{"compound": "hydroxylated (-111) surface of monoclinic ZrO2 with 4.5 bridging OH groups per nm²", "system": "surface Zr atom (bonded to 7 O, and to O of the adsorbate; 1.5 Å below the adsorbate-free surface's top heavy atom) beside reacted tBuCOOH (split into C5H9O2 (on Zr) and H (on O)), coverage 0.75 per nm²", "method": "r2SCAN+rVV10", "remark": "other products may be lower", "shortest bond length Zr-O [Å]": 2.07, "longest bond length Zr-O [Å]": 2.41, "bond length Zr-O (to the adsorbate) [Å]": 2.30}